Simulation summary

Al3B5N8 (Pmm2, orthorhombic) (pressure: 2 GPa) was studied in rev-vdW-DF2, where its longest center-to-vertex distance in the B coordination polyhedron equals 1.604 Å and its relative change in volume ΔV/V_0 equals -4.757 %. WMoO4 (Cm) (at 4 GPa) was studied in GW (G0W0@PBE), where its calculated minimum direct energy gap equals 2.093 eV.